DFT results

We ran DFT-HSE06 on RbLiCdO2 (space group No. 12) and found that its calculated band gap is 2.64 eV. We ran MACE-MPA-0 (machine-learned potential) on HfPdZn2 (space group No. 216) and found that its formation energy from the elements is -0.42 eV per atom. We ran DFT-r2SCAN on ordered In0.5Al0.5N (space group No. 160) (biaxial ε∥ = -1.6%, (10-10) plane) and found that its atomic volume is 12.7 Å3/atom. We ran DFT-r2SCAN on ordered ScSe0.5S0.5 (space group No. 194) and found that its unit-cell parameter a is 3.722 Å, its unit cell dimension c is 12.61 Å, its crystallographic density Dx is 4.411 g/cm³ and its average nearest-neighbor distance ⟨dNN⟩ is 2.614 Å. We ran GFN1-xTB (tight binding) on TiSi3C4 (space group No. 160) and found that its incompressibility is 191 GPa. When RbKNa2SeS (space group No. 44) is calculated with DFT-r2SCAN (remark: without LO-TO splitting), the maximum zone-center phonon frequency (no LO-TO splitting) is 229 cm^-1. When RbBrCl2 (space group R-3m) is calculated with DFT-HSE06, the calculated band gap is 3.72 eV. When MnP-type tungsten phosphide (uniaxially strained by +1% along [100]) is calculated with DFT-PBEsol, the DOS within ~0.2 eV of EF is 0.410 states/eV per atom, the E_strained − E_unstrained is 1.228 meV atom⁻¹ and the axial stress under uniaxial loading (tensile positive) is 2.535 GPa. When Sc3NiGa3Si2 (space group P-62m) is calculated with LAK, the calculated band gap is 0.00 eV. We ran DFT (LDA) on ScPd2Mg2 (space group No. 164) and found that its formation energy from the elements is -0.63 eV per atom. We ran DFT-r2SCAN on Mg2Cd3S4Te (space group R3m) and found that its formation energy from the elements is -1.01 eV per atom. We ran DFT-HSE06 on Ba2Zn2SiPb (space group P-6m2) and found that its formation energy from the elements is -0.43 eV per atom. When La3In2Al (space group No. 164) is calculated with r2SCAN+SOC, the atomic volume is 30.0 Å3/atom. We ran DFT-r2SCAN on Na2CsNbO4 (space group I-42m) (on the lattice of Na2TlNbO4) and found that its static εr is 6.0. We ran PET-OMAD-S (machine-learned potential) on GaAl2As3 (space group No. 119) (biaxial ε∥ = +2.4%, (110) plane) and found that its average lattice thermal conductivity at room temperature is 30.41 W/m-K, its basal-plane (⊥ c) lattice thermal conductivity at room temperature is 32.79 W/m-K and its isotopically pure lattice thermal conductivity κ_pure at room temperature, averaged over x, y and z is 30.70 W/m-K. When L12-ordered Au3Cu is calculated with WC, the DOS within ~0.4 eV of EF is 0.285 states/eV per atom.